Computed values

| Compound | Method | Remark | Result |
|---|---|---|---|
| gas-phase reaction MoF3 → MoF2 + F | RPBE//PBE0-D3(BJ) | - | ΔrH(298 K) 528.5 kJ/mol |
| the gas-phase reaction TaCl4 → TaCl3 + Cl | r²SCAN-D4//PBE0-D3(BJ) | a ground state's spin is unsure | ΔrH(298 K) 433.8 kJ/mol |
| gas-phase reaction MoI4 + NH3 → MoI3(NH2) + HI | ωB97M-V//PBE0-D3(BJ) | not checked against measurements | ΔH_rxn at 298 K 48.5 kJ/mol; ΔGr at 298 K and 1 bar 40 kJ/mol; ΔGr at 500 K and 1 bar 33 kJ/mol; ΔGr at 700 K and 1 bar 25 kJ/mol |
| gas-phase reaction GeH4 + NH3 → GeH3(NH2) + H2 | ωB97M(2)//PBE0-D3(BJ) | not checked against measurements | ΔH_rxn at 298 K 18.6 kJ/mol |
| the gas-phase reaction Al(CH3CH(CH2)CH3)2(EtCp) → Al(EtCp) + CH3CH(CH3)CH2CH2CH(CH3)CH3 | PBE0-D3(BJ) | not checked against measurements | ΔrH(298 K) 37.1 kJ/mol; reaction entropy at 298 K and 1 bar 173 J/(mol K) |
| homogeneous gas-phase silylation step InCl3 + SiH2Cl2 → In(SiHCl2)Cl2 + HCl | PW6B95-D3(BJ)//ωB97X-D3(BJ) | not checked against measurements | ΔrH(298 K) 64.2 kJ/mol |
| gas-phase ligand exchange MoHCp(CO)3 + AlH3 → MoH2(CO)3 + AlH2Cp | PBE0-D3(BJ)//ωB97X-D3(BJ) | not checked against measurements; a species has a lower, rearranged form | ΔrH(298 K) 233.9 kJ/mol |
| the gas-phase insertion SiCl(CH3)3 + SiCl2 → CH3SiCl(CH3)SiCl2CH3 | CCSD(T)//ωB97X-D3(BJ) | - | ΔrH(298 K) -144.4 kJ/mol |
| gas-phase reaction BCl2(OEt) → BHCl2 + MeCHO | CCSD(T)//PBE0-D3(BJ) | not checked against measurements | ΔH_rxn at 298 K 200.0 kJ/mol |
| gas-phase reaction Hf(OEt)4 → Hf(OH)(OEt)3 + C2H4 | PBE0-D3(BJ) | not checked against measurements | ΔH_rxn at 298 K 74.5 kJ/mol; reaction entropy at 298 K and 1 bar 150 J/(mol K) |
| gas-phase insertion reaction of SiCl2 with MoF6 giving Mo(SiCl2F)F5 | ωB97M-V//ωB97X-D3(BJ) | this method missed its lab check on transition metals' reaction enthalpies; a species has a lower, rearranged form | ΔrH(298 K) -187.5 kJ/mol; Gibbs free energy of the products relative to the reactants at 100 °C and 1 bar -130.8 kJ/mol; Gibbs free energy of the products relative to the reactants at 200 °C and 1 bar -114.7 kJ/mol; Gibbs free energy of the products relative to the reactants at 300 °C and 1 bar -98.8 kJ/mol; Gibbs free energy of the products relative to the reactants at 400 °C and 1 bar -82.8 kJ/mol |
| the gas-phase reaction Ti(N(CH3)2)4 → Ti(N(CH3)2)3 + N(CH3)2 | PBE0-D3(BJ) | not checked against measurements | ΔrH(298 K) 316.2 kJ/mol; reaction entropy at 298 K and 1 bar 189 J/(mol K) |